crystal & system & functional & remark & result \\
\hline
a-SiO$_2$-coated a-InGaZnO$_4$ & In atom (bonded to 5 O at 2.01 to 2.15 Å; 3.8 Å from the defect's centre; 4.8 Å into the amorphous InGaZnO4 from the interface) at interstitial O (charge 0; 3.2 Å into the amorphous InGaZnO4 from the interface) in a stack & PBEsol ΔSCF on HSE06 geometries & atoms' shifts narrowly missed their lab check; one small model of the interface; includes a wider rearrangement of the stack & In 3d chemical shift from the average binding energy in the bulk-like region of the amorphous InGaZnO$_4$ in the absence of the defect -0.10 eV; In 3d binding energy shift due to initial-state effects, relative to the line averaged over the interior of the amorphous InGaZnO$_4$ before the defect is introduced -0.13 eV; final-state contribution to the In 3d core-level shift relative to the mean line inside defect-free amorphous InGaZnO$_4$ 0.03 eV \\
amorphous In-Ga-Zn oxide (In:Ga:Zn = 10:1:1) & metal with a share of the trapped electrons at an O vacancy holding one H (charge -1; with two electrons trapped on metals) & r2SCAN ΔSCF & not checked against measurements; a learned potential made the glass; without the cell's charged background, about 0.2 eV higher per unit of positive charge; most sites may ionize in a larger cell; some sites aren't minima in HSE06; some sites include a lasting rearrangement of the glass; most sites are probably less stable than at charge +1 & mean In 3d binding energy of the 6 sites bound to 3 O minus that of all In atoms in the defect-free film -0.35 eV; In 3d core-level shift (CLS) from the mean In 3d binding energy of the defect-free film, averaged over the 4 sites with 3 O and 1 H nearest neighbours -0.21 eV; mean In 3d binding energy of the 20 sites bound to 4 O minus that of all In atoms in the defect-free film -0.37 eV \\